Cd3O2Cl2 (P21/c), (001) surface, 8.9 Å film by HSE06 -> ionization potential 7.33 eV
SnSiO4 (Cmmm), (010) surface, 12.9 Å film by HSE06@PBE -> ionization potential 8.58 eV
LaNiBi (F-43m), (110) surface, 11.7 Å film by r2SCAN -> ionization potential 3.43 eV
KTl, film, in (11-20) orientation,, thickness ≈ 11 Å by HISS+SOC -> ionization potential 2.55 eV
Sb2S2Te (R3m), sheet, 2 layers by vdW-DF3-opt2 (remark: doubtful) -> ionization potential 4.63 eV
Hf<sub>2</sub>ZrTiSe<sub>8</sub> (P2, #3), freestanding sheet, 1L nanosheet by SOGGA -> ionization potential 5.35 eV
LiMgBN2 (I-4m2), (100) surface, 7.6 Å film by PBEsol -> ionization potential 4.83 eV
In<sub>2</sub>PBi (I-42d, #122), (110) surface, 4.5 Å thick by LDA -> ionization potential 5.04 eV
vacancy-ordered double perovskite Rb2ZrCl6 (Fm-3m), (111) surface, 5.8 Å film by LDA -> ionization potential 7.07 eV
PbSn<sub>2</sub>Se<sub>2</sub>Te (P3m1, #156), (11-20) surface, 6.5 Å thick by HSE06 -> ionization potential 4.72 eV
Bi2Sb2Te3 (R-3m), (11-20) surface, 8.7 Å film by rSCAN -> ionization potential 4.54 eV
CaHSBr (P6<sub>3</sub>mc, #186), (11-20) surface, 4.3 Å thick by LDA -> ionization potential 7.05 eV
BeZnS<sub>2</sub>, film, in (11-20) orientation,, around 7 Å thick, {110} surface in the parent cubic setting, substitutional O on the outermost S sites by PBEsol -> ionization potential 5.98 eV
BeCd<sub>2</sub>ZnS<sub>4</sub> (R3m, #160), (11-20) surface, 9.6 Å thick by r2SCAN -> ionization potential 6.21 eV
LiMgCl<sub>2</sub>Br (P2<sub>1</sub>/m, #11), (100) surface, 12.5 Å thick by r2SCAN -> ionization potential 7.60 eV
CdCl<sub>2</sub> (R-3m, #166), freestanding sheet, thickness of 2 layers by rev-vdW-DF2 -> ionization potential 8.12 eV
CoTeI (C2/m), sheet, 1 layer by LDA+U -> ionization potential 4.94 eV
Ca<sub>5</sub>MgS<sub>6</sub> (C2/m, #12), (010) surface, 17.7 Å thick by HSE06 -> ionization potential 4.94 eV
Cd<sub>4</sub>S<sub>3</sub>Se (C2/m, #12), (010) surface, 9.6 Å thick by HSE06 -> ionization potential 5.31 eV
Cl$_{6}$GeRbSc (11$\bar{2}$0) surface (#149), 13.3-Å-thick slab by r2SCAN -> ionization potential 6.73 eV
RbMgSb (P4/nmm, #129), (100) surface, 21.8 Å thick by LDA -> ionization potential 3.66 eV
CaTiO<sub>3</sub> (R-3, #148), (10-11) surface, 4.4 Å thick by r2SCAN -> ionization potential 5.19 eV
SnGe (P6<sub>3</sub>mc, #186), (10-10) surface, 11.2 Å film with H-terminated surfaces by LDA -> ionization potential 4.50 eV
Ga<sub>2</sub>SnI<sub>6</sub> (R3, #146), freestanding sheet, thickness of 2 layers by MS0 -> ionization potential 5.98 eV